Simulation summary

GGA-PBEsol gives ThPbI2Br4 [Cc] an enthalpy of formation of -1.42 eV/atom. PET-OMAD-S (machine-learned potential) predicts that Ca2AuGa [Amm2] has a lowest zone-center optical phonon frequency (negative if imaginary) of 95.24 cm^-1. GGA-PBEsol gives La2FeCoO6 [R-3] an enthalpy of formation of -2.47 eV/atom. HSE06 gives a neutral O interstitial defect (O_i) in Mg5Zn2In [Fmmm] (32-atom simulation cell) a near-Fermi-level density of states (DOS, window half-width ≈ 0.4 eV) of 0.319 states/eV per atom. r²SCAN gives a (111) film of K2TcCl6 (about 11 Å thick, with Ag for the outermost K) a calculated VBM–CBM gap of 0.00 eV. HSE06 gives RbCuMnTeS [C2221] (remark: not the ground state) a net spin moment of 1.00 Bohr magnetons per atom. HSE06 predicts that a P-for-S substitution (P_S) (site 1 of 2) in HgZnS2 [Pna21] (1 out of 16) has a calculated energy gap between occupied and unoccupied states of 0.000 eV. GGA-PBEsol predicts that a neutral missing Ti atom (V_Ti) (site 3 of 3) in SrTi2O5 [C2] (48-atom simulation cell) (remark: doubtful: two programs disagree under PBEsol) has a net magnetic moment of the simulation cell (spin only) of 4 Bohr magnetons. GGA-PBEsol predicts that a Ge3SSeTe(010) slab [Cm] (7.9-Å-thick slab) has an average distance from each atom to its closest neighbor of 2.543 Å, a slab thickness d between the centres of the outermost atoms of 6.366 Å and a shortest nearest-neighbor distance of 2.410 Å. HSE06 gives a KInTe2(100) slab [I4/mcm] (12.8-Å-thick slab) a calculated VBM–CBM gap of 2.15 eV. HSE06 predicts that a neutral missing Cd atom (V_Cd) in Yb2CdS4 [I41/amd] (28-atom simulation cell, with respect to the elemental phases) (remark: doubtful: it includes the strain energy of another functional's geometry) has an energy of formation of 4.76 eV. r²SCAN gives a neutral missing Y atom (V_Y) (14-fold site) in Y5Ga2Sn [Fmmm] (32-atom simulation cell) a near-Fermi-level density of states (DOS, window half-width ≈ 0.4 eV) of 0.797 states/eV per atom. HSE06+D3(BJ) predicts that an isolated sheet of In7GaSe5S3 [Pm] (thickness 1 layer) (remark: doubtful) has an ionisation energy of 6.50 eV. GGA-PBEsol predicts that SrNiCuSi [R3m] has a bulk elastic modulus of 78 GPa. GGA-PBEsol gives Mg3ZrAu2 [Pmc21] a cell length a of 4.600 Å, a b-axis lattice constant of 8.450 Å and a c lattice constant of 5.824 Å. r2SCAN+rVV10 predicts that N substituting for S (next to 2 Mo and 1 Nb) in NbMo3S3Se5 [Cm] (1 in 6) (remark: doubtful: the average over energy may be far from the value at the Fermi level itself, and can even change the other way) has a near-Fermi-level density of states (DOS, window half-width ≈ 0.4 eV) of 0.309 states/eV per atom. r²SCAN predicts that a Rh2WO6(001) slab [P42/mnm] (13.5-Å-thick slab) has an ionisation energy of 4.28 eV. HSE06 predicts that a Pb6S5Te(100) slab [C2/m] (10.4-Å-thick slab) has an ionisation energy of 4.38 eV. WC gives Au substituting for Pd in RuPdP [F-43m] (1 in 8) a near-Fermi-level density of states (DOS, window half-width ≈ 0.4 eV) of 0.419 states/eV per atom. HISS predicts that the (100) surface of Sr2SiO4 [P21/m] (10.4 Å film) has an ionisation energy of 7.10 eV. r2SCAN+D3(BJ)-ATM gives an As-for-Te substitution (As_Te) in Zn3S2Te [P63mc] (1 out of 6) (remark: doubtful) a net magnetic moment of the simulation cell (spin only) of 0.171 Bohr magnetons and a largest atomic spin magnetic moment of 0.037 Bohr magnetons. HSE06 predicts that the (110) surface of Ir5InGa4 [P4/mmm] (8.5 Å film) has a WF of 5.01 eV. HSE06 gives a neutral In-on-Sc antisite in Sc2Ru3In [Cmmm] (24-atom cell, from the pure elements) (remark: doubtful: it includes the strain energy of another functional's geometry) an energy of formation of 1.27 eV. GGA-PBEsol gives an In-for-Zn substitution (In_Zn) (site 5 of 7) in CdZn7Te8 [P3m1] (1 out of 21) (remark: doubtful) a net magnetic moment of the simulation cell (spin only) of 0.290 Bohr magnetons and a largest atomic spin magnetic moment of 0.066 Bohr magnetons.